{"compound": "O vacancy with added 2 F near the interface of amorphous Al2O3 on β-Ga2O3(-201)", "system": "1.1 angstroms inside the Al2O3 (amorphous) from interface 1", "method": "r2SCAN", "remark": "one site in one model; shallow levels aren't counted", "stable charge across the gap of β-Ga2O3 [e]": 0.00}